First-principles data

According to RPBE ΔSCF on r²SCAN+rVV10 geometries, a surface Al atom (bonded to 7 Al, and to F of the adsorbate; 0.3 Å above the adsorbate-free surface's top heavy atom) beside reacted SF6 (split into F3S (with no bond to the surface) and 3 × F (on Al)) on adsorbate-free Al (111) facet (θ = 0.91 nm⁻²) (remark: its lab check passed, but had no case like this; other products may be lower) has an Al 2p3/2 BE (vs. EF, one-point calibration to experiment) of 72.96 eV and an EB(Al 2p3/2) − EB(substrate Al 2p3/2) of 0.32 eV.